First-principles data

With r²SCAN+rVV10, we obtain for the etch step (*O)3SiCl + HCl(g) + H2O(g) → (*O)2SiCl2 + *OH + H2O(g) (HCl breaking the Si-O back bond, with H2O as the proton's relay) on (101) surface of α-cristobalite SiO2 with a single-silanol density of 4.9 nm⁻² (1.63 nm² surface cell) (remark: not checked against measurements; a proton is already shared or passed in the adsorbed state) a co-adsorption energy of both molecules before reaction (negative if bound) of -1.40 eV. With rev-vdW-DF2//r²SCAN+rVV10, we obtain for the etch step (*N)2(*NH)Si(NH2) + HF(g) + NH3(g) → (*N)(*NH)SiF(NH2) + *NH + NH3(g) (HF breaking the Si-N back bond (to *N), with NH3 as the proton's relay) on a-Si3N4 surface at coverages of 4.3 nm⁻² for NH2 and 4.3 nm⁻² for NH (initial d(Si-N) = 1.71, 1.71, 1.81, 1.85 Å at the reacting Si, 1.81 Å bond broken, cell area 1.16 nm²) (remark: not checked against measurements; a proton is already shared or passed in the adsorbed state; one patch of a glass that a learned potential made; one site of one small amorphous model; the surface is metastable, as it has a lower form) a co-adsorption energy of both molecules before reaction (negative if bound) of -1.61 eV.